DFT results

At the MS2 level, Ru2VSi in P42/mmc shows a near-Fermi-level density of states (DOS, window half-width ≈ 0.4 eV) of 0.441 states/eV per atom, a DOS spin polarization near E_F of 44.28 % and a largest single-site spin moment (m_max) of 1.144 Bohr magnetons.
At the HSE12 level, the (001) face of TiLiSi2O6 clinopyroxene in C2/c (5.0 Å film) shows an ionization potential of 6.6 eV.
According to PBEsol+DMFT, CoHfGe in P-62m has a largest persistent d-electron local moment in the paramagnet of 0.446 Bohr magnetons, a highest instantaneous on-site magnetic moment of the d electrons of 1.486 Bohr magnetons and a m*/m_band of 1.651.
At the AM05 level, RhYBC in P4/nmm shows a near-Fermi-level density of states (DOS, window half-width ≈ 0.4 eV) of 0.468 states/eV per atom.
According to DD-r²SCANH, MgP2 in P43212 has a calculated maximum bandgap in the neighbourhood of the Fermi energy of 2.406 eV and a calculated energy separation between the highest filled and lowest empty states of 2.406 eV.
At the PBE0 level, Bi substituting for Sn in Sr4SnO6 in R-3c (1 in 4) shows a calculated maximum bandgap in the neighbourhood of the Fermi energy of 1.943 eV, a calculated energy separation between the highest filled and lowest empty states of 1.852 eV, a total spin moment per cell of 1 Bohr magnetons and a largest single-site spin moment (m_max) of 0.154 Bohr magnetons.
According to HISS, the (11-20) face of Eu2PI in R-3m (4.3 Å film) has a net magnetic moment μ of 3.5 μ_B/atom.
According to DFT-PBEsol, AlGaBaTe4 in P4/nbm (remark: doubtful) has a static ε_r of 12.
According to DFT-r2SCAN, substitutional P on the Sb site (P_{Sb}) in a sheet of SbBO3 (1 in 6) has a substitution energy E_sub of -0.2 eV.
According to r²SCAN+D3(BJ), I substituting for Se in 1T-HfSe2 in P-3m1 (1 in 18) has a lattice constant a of 3.753 angstrom, a cell length c of 6.308 angstrom, a doped-site bond distance d_avg, averaged over the 3 nearest neighbours of 2.963 angstrom and a volumetric strain based on volume per atom of 1.661 %.
At the r²SCAN+SOC level, the (110) face of AuPdLaCa in F-43m (12.7 Å film) (remark: doubtful) shows a near-Fermi-level density of states (DOS, window half-width ≈ 0.2 eV) of 0.708 states/eV per atom.
According to optB86b-vdW, the (101) face of AgAuZr4 in P4/mmm (12.5 Å film) has a workfunction of 3.5 eV.